Al solute atom at the [001] symmetric tilt Σ5 (310) grain boundary in face-centred cubic Cu, most stable solute configuration, Γ = 1/0.81 atoms/nm² | r²SCAN | closest Al-Cu separation at the solute atom 2.59 Å | Bader charge of the Al solute 1.41 e | Voronoi atomic volume of segregated Al 14.3 Å^3